Calculated properties

Cd2Hf3O8 (space group C2/m); PET-OMat-S (machine-learned potential) (remark: without LO-TO splitting); maximum zone-center phonon frequency (no LO-TO splitting) 649 1/cm